diffusion Monte Carlo on cohesion (with LDA's fixed nodes, against r²SCAN) gives rutile-type zirconium(IV) oxide a ΔE_coh (DMC − DFT) of 0.20 eV atom⁻¹. diffusion Monte Carlo on cohesion (with LDA's fixed nodes, against r²SCAN) predicts that CaCl2F8 (space group P4/mcc) has a ΔE_coh (DMC − DFT) of -0.26 eV atom⁻¹. diffusion Monte Carlo on cohesion (with LDA's fixed nodes, against r²SCAN) gives cristobalite-type BAsO4 (space group I-4) a ΔE_coh (DMC − DFT) of 0.05 eV atom⁻¹. diffusion Monte Carlo on cohesion (with LDA's fixed nodes, against r²SCAN) predicts that calcium magnesium phosphide (CaMg2P2) (space group P-3m1) has a ΔE_coh (DMC − DFT) of -0.16 eV atom⁻¹. diffusion Monte Carlo on cohesion (with LDA's fixed nodes, against r²SCAN) gives BaCaB4C4 (space group P4/nbm) a ΔE_coh (DMC − DFT) of -0.06 eV atom⁻¹. diffusion Monte Carlo on cohesion (with LDA's fixed nodes, against r²SCAN) gives rutile MgF2 (space group P42/mnm) a ΔE_coh (DMC − DFT) of -0.01 eV atom⁻¹. diffusion Monte Carlo on cohesion (with LDA's fixed nodes, against r²SCAN) predicts that L-antimony(III) oxide fluoride has a ΔE_coh (DMC − DFT) of 0.03 eV atom⁻¹. diffusion Monte Carlo on cohesion (with LDA's fixed nodes, against r²SCAN+rVV10) gives boron subarsenide (space group R-3m) a ΔE_coh (DMC − DFT) of -0.25 eV atom⁻¹. diffusion Monte Carlo on cohesion (with LDA's fixed nodes, against r²SCAN) predicts that YAl3O6 (space group C2/c) has a ΔE_coh (DMC − DFT) of 0.00 eV atom⁻¹. diffusion Monte Carlo on cohesion (with LDA's fixed nodes, against r²SCAN) predicts that low-temperature lithium orthoarsenate has a ΔE_coh (DMC − DFT) of 0.07 eV atom⁻¹. diffusion Monte Carlo on cohesion (with LDA's fixed nodes, against r²SCAN+rVV10) predicts that lithium antimony hexafluoride (space group R-3) has a ΔE_coh (DMC − DFT) of -0.01 eV atom⁻¹. diffusion Monte Carlo on cohesion (with LDA's fixed nodes, against r²SCAN+rVV10) gives AlPS4 (space group I222) a ΔE_coh (DMC − DFT) of -0.11 eV atom⁻¹.